Computed values

According to TM, cubic LaFeO3 [Pm-3m] has a calculated energy band gap of 0.00 eV.